Calculated properties

Q: What does revPBE give for the (100) surface of orthorhombic RhIrO4 in No. 65 (9.6 Å thick film)?
A: The electron work function is 6.1 eV.

Q: What does PBE give for the (11-20) surface of rhombohedral YAlO3 (yttrium monoaluminate) in No. 167 (8.0 Å thick film)?
A: The computed VBM–CBM gap is 3.9 eV.

Q: What does LDA give for the (11-20) surface of trigonal InGaAs2 in No. 156 (4.1 Å thick film) (remark: doubtful: it includes the strain energy of another functional's geometry)?
A: The E_surf is 0.5 J m-2.

Task: estimate the PBEsol result for a neutral Ni-site vacancy (VNi) in ilmenite-type MnNiO3 (40-atom simulation cell).
Answer: total spin magnetic moment of the cell 8.019 μB and maximum site-projected spin moment 2.428 μB

Task: estimate the PBE+D3(BJ) result for neutral antisite Ga on the In sublattice (GaIn) (next to 1 Ga and 3 S) in trigonal In2Ga2SSe3 in No. 156 (32-atom simulation cell, with respect to the elemental phases).
Answer: ΔE_f -0.2 eV

Task: estimate the r²SCAN result for C substituting for As (site 8 of 8) in Sc3B5As8 in Pm (1 in 16) (remark: doubtful: it includes the strain energy of another functional's geometry).
Answer: substitution energy E_sub 2.0 eV

Q: What does PBEsol give for the (100) surface of orthorhombic PtGeSe in No. 29 (9.0 Å thick film)?
A: The EA is 4.7 eV.

Task: estimate the EAM (force field) result for the (110) surface of tetragonal Fe2CoPd in No. 123 (3.9 Å thick film).
Answer: E_surf 1.8 J m-2

Q: What does BLYP give for the (11-20) surface of rhombohedral ScInO3 in No. 161 (10.8 Å thick film)?
A: The ionization potential (IP) is 6.2 eV.

Q: What does PBEsol give for the (010) surface of monoclinic Na2ZnHfO4 in No. 12 (4.7 Å thick film)?
A: The ionization potential (IP) is 4.0 eV.

Task: estimate the LDA result for rhombohedral Sc4InN5 in No. 166 (remark: doubtful: it includes the strain energy of another functional's geometry).
Answer: ΔH_f -1.8 eV per atom

Task: estimate the PBEsol result for monoclinic GaAl4Sb5 in No. 8.
Answer: lattice constant a 7.539 Å, b-axis lattice constant 21.77 Å and cell length c 4.353 Å

Q: What does RPBE give for the (100) surface of orthorhombic FeCoTe2 in No. 44 (5.9 Å thick film) (remark: doubtful)?
A: The DOS within ~0.2 eV of E_F is 0.759 states/eV per atom, the spin polarization ratio near the Fermi energy is -4.39 % and the maximum site-projected spin moment is 2.095 μB.

Task: estimate the PET-MAD-S 1.6+D3(BJ) (machine-learned potential) result for monoclinic In3Se2S in No. 8.
Answer: incompressibility 30 GPa

Task: estimate the SevenNet-l3i5 (machine-learned potential) result for the (010) surface of monoclinic InSn in No. 12 (4.9 Å thick film).
Answer: E_surf 0.3 J m-2

Task: estimate the LDA result for a freestanding sheet of rhombohedral Sb2Se2Te in No. 160 (1 layer thick) (remark: doubtful).
Answer: ionization potential (IP) 5.0 eV